Computed values

* Li2Pt(IO3)6 in P3, O vacancy, site 3d at 0.22 0.12 0.22: DD-RSH-CAM transition level ε(0/+2) measured from the VBM 2.27 eV, transition level ε(0/+2) measured down from the CBM 2.64 eV